First-principles data

1. alpha-Sn (space group Fd-3m): PET-MAD-S 1.6 (machine-learned potential) energy relative to the β-tin structure -132.8 meV/atom